Formula, System, Method, Remark, Result
CHCHCHC(C)C/NiSi(111) with mixed Ni/Si termination, -, r2SCAN+rVV10//rev-vdW-DF2, the same calculation in rev-vdW-DF2 missed its lab check, formation energy relative to CH4(g) and H2(g) 9.00 eV
clean Al(110) surface after uptake of 13.3 Cl atoms/nm², "reaction Cl(g) → Cl(surface), surface unit cell of 0.90 nm²", rev-vdW-DF2//r2SCAN+rVV10, "r2SCAN+rVV10 missed its lab check; a rebuilt layer, which a real surface needn't reach", mean differential reaction energy over the range from zero to this coverage -3.65 eV
"bare α-quartz SiO2(0001), closed by siloxane bridges", "reaction SiMe3(NMe2) → SiMe3* + NMe2* (dissociative adsorption), surface cell area 1.44 nm²", ωB97M-V//r2SCAN+rVV10, not checked against measurements, "adsorption energy prior to reaction, negative for binding -0.57 eV"
*CH2CH(CH)O + *O → *CHCH(CH)O + *OH on Ir(211), -, rev-vdW-DF2, this method missed its lab check, reaction barrier referenced to the separately adsorbed reactants 1.58 eV
one boron atom incorporated on the titanium sublattice of C54-type TiSi2 at 1.8 Å below the silicon-terminated (111) face, "lattice constants ordered a < b < c, boron displaced from the site upon relaxation", rev-vdW-DF2, "the clean surface is partly reconstructed; a host atom moved far off its site; metastable, as the impurity lies lower away from the site", height h of B above the top atoms of the bare surface -0.99 Å; displacement Δr of B from its nominal lattice site 1.29 Å; shortest B–Si distance 1.99 Å; shortest B–Ti distance 2.20 Å; B Bader charge -1.42 e; maximum host-atom displacement 1.33 Å
elementary step CH2CHCH2* + * → CH2CHCH* + H* on Rh(211), -, r2SCAN+rVV10//rev-vdW-DF2, not checked against measurements; the slab's lower magnetic state isn't used, "energy change of the surface reaction, each species adsorbed on its own 0.17 eV"
the second transition state in the aqueous cleavage of the Ge-O bond of Ge(OH)3-OSiH3 (a cluster model of SiGe's oxide) by F⁻, "3 further explicit waters, etchant at 1 mol/L, associative path; at this point: Ge-O breaks", B3LYP-D4/C-PCM, -, germanium–oxygen separation along the bond to the leaving group 2.774 Å; abs(ν_imag) 89 1/cm
amorphous form of InGaZnO4, "In atom (bonded to 6 O; to 5 O without the defect; 3.83 Å from the defect) at interstitial H (charge -1; as H on metal; nearest metals Ga at 1.6 Å, Zn at 2.0 Å, Ga at 2.8 Å, In at 3.0 Å and Ga at 3.3 Å)", r2SCAN meta-GGA, "not checked against measurements; a learned potential made the glass; usually not the lowest form at this charge; includes a lasting rearrangement of the glass; without the cell's charged background, about 0.2 eV higher per unit of positive charge; with the core hole its sign may differ", initial-state ΔBE(In 1s) vs. the In mean in the defect-free film 0.46 eV; initial-state In 1s core-level shift (CLS) from the same atom's binding energy in the pristine structure 0.07 eV